Computed values

Compound  Space group  Theory  Result
Nb3Cr2Ga11Al2  Cmmm, no. 65  PBE  largest local spin magnetic moment μ_spin 2.270 Bohr magnetons
TiSiC2  R3m, no. 160  SevenNet-l3i5 (machine-learned potential)  compression modulus 159 GPa